Computed values

I5 Sb1 (P$\bar{1}$), at 6 GPa | rev-vdW-DF2 | density of states within about 0.4 eV of the Fermi level 0.659 states/eV per atom